Simulation summary

HSE06+SOC run on InAlAs (In fraction 0.75)/AlAsSb (Sb fraction 0.75), (001) orientation, at the in-plane lattice constant of In0.875Al0.125As finished: CBO (second layer − the first layer) = 0.916 eV, VBO (first layer − the second layer) = -0.208 eV, calculated Eg(first layer) = 0.766 eV, calculated Eg(second layer) = 1.47 eV
HSE06+SOC run on AlAs/Al0.0625Ga0.9375As0.1875Sb0.8125, (001) orientation, at the in-plane lattice constant of In0.375Al0.625As finished: CBO (second layer − the first layer) = 0.231 eV, VBO (first layer − the second layer) = -1.24 eV, calculated Eg(first layer) = 1.74 eV, calculated Eg(second layer) = 0.726 eV
HSE06+SOC run on ZnCdSe (Zn fraction 0.375)/ZnMgSe (Zn fraction 0.375), (001) orientation, at the in-plane lattice constant of Zn0.625Cd0.375Se finished: CBO (second layer − the first layer) = 0.801 eV, VBO (first layer − the second layer) = 0.569 eV, calculated Eg(first layer) = 1.60 eV, calculated Eg(second layer) = 2.97 eV
HSE06+SOC run on In0.3125Al0.4375Ga0.25N/AlN, (0001) orientation, at the in-plane lattice constant of Al0.1875Ga0.8125N finished: CBO (second layer − the first layer) = 1.76 eV, calculated Eg(first layer) = 2.74 eV, calculated Eg(second layer) = 5.18 eV
HSE06+SOC run on GaAs/Zn0.75Cd0.25S0.4375Se0.5625 on GaAs(110) (remark: this method failed a lab check: barrier for electrons) finished: CBO (second layer − the first layer) = -0.125 eV
HSE06+SOC run on InAlAs (In fraction 0.3125)/GaPSb (Sb fraction 0.6875), (110) orientation, at the in-plane lattice constant of InP finished: CBO (second layer − the first layer) = 0.00414 eV, VBO (first layer − the second layer) = -0.804 eV, calculated Eg(first layer) = 1.63 eV
HSE06+SOC run on SiGe (Ge fraction 0.4375)/SiGe (Ge fraction 0.0625), (001) orientation, at the in-plane lattice constant of Si finished: CBO (second layer − the first layer) = -0.133 eV, VBO (first layer − the second layer) = 0.390 eV, calculated Eg(first layer) = 0.816 eV, calculated Eg(second layer) = 1.07 eV
HSE06+SOC run on AlGaN (Al fraction 0.625)/InAlN (In fraction 0.0625), (0001) orientation, at the in-plane lattice constant of AlN finished: CBO (second layer − the first layer) = 0.173 eV, calculated Eg(first layer) = 4.69 eV, calculated Eg(second layer) = 4.97 eV
HSE06+SOC run on In0.5Ga0.5As0.9375Sb0.0625/Al0.9375Ga0.0625As0.625Sb0.375, (001) orientation, at the in-plane lattice constant of InP finished: CBO (second layer − the first layer) = 0.823 eV, VBO (first layer − the second layer) = 0.136 eV, calculated Eg(first layer) = 0.562 eV, calculated Eg(second layer) = 1.52 eV
HSE06+SOC run on Zn0.4375Cd0.5625Se/Zn0.3125Cd0.25Mg0.4375Se on InP(001) finished: CBO (second layer − the first layer) = 0.444 eV, VBO (first layer − the second layer) = 0.350 eV, calculated Eg(first layer) = 1.68 eV, calculated Eg(second layer) = 2.48 eV
HSE06+SOC run on AlGaN (Al fraction 0.375)/InGaN (In fraction 0.25), (10−10) orientation, at the in-plane lattice constant of Al0.0625Ga0.9375N finished: CBO (second layer − the first layer) = -0.963 eV, calculated Eg(first layer) = 3.86 eV, calculated Eg(second layer) = 2.44 eV
a dielectric-dependent hybrid+SOC run on β-(In0.125Ga0.875)2O3/β-AlGaO3, (001) orientation, at the in-plane lattice constant of β-Al0.25Ga1.75O3 finished: CBO (second layer − the first layer) = 1.13 eV, calculated Eg(first layer) = 4.90 eV, calculated Eg(second layer) = 6.11 eV
HSE06+SOC run on CdSe/CdS on CdS0.5Se0.5(110) finished: CBO (second layer − the first layer) = 0.00914 eV, VBO (first layer − the second layer) = 0.574 eV, calculated Eg(first layer) = 1.35 eV, calculated Eg(second layer) = 1.94 eV
a dielectric-dependent hybrid+SOC run on β-(Al0.25Ga0.75)2O3/β-(Al0.375Ga0.625)2O3, (001) orientation, at the in-plane lattice constant of β-Ga2O3 finished: CBO (second layer − the first layer) = 0.230 eV, calculated Eg(first layer) = 5.39 eV, calculated Eg(second layer) = 5.71 eV
a dielectric-dependent hybrid+SOC run on β-AlGaO3/β-Al1.25Ga0.75O3 on β-Al0.25Ga1.75O3(−201) finished: CBO (second layer − the first layer) = 0.190 eV, calculated Eg(first layer) = 6.14 eV, calculated Eg(second layer) = 6.44 eV
HSE06+SOC run on In0.375Ga0.625As0.875Sb0.125/Al0.375Ga0.625As0.5625Sb0.4375, (001) orientation, at the in-plane lattice constant of InP finished: CBO (second layer − the first layer) = 0.721 eV, VBO (first layer − the second layer) = -0.00694 eV, calculated Eg(first layer) = 0.502 eV, calculated Eg(second layer) = 1.22 eV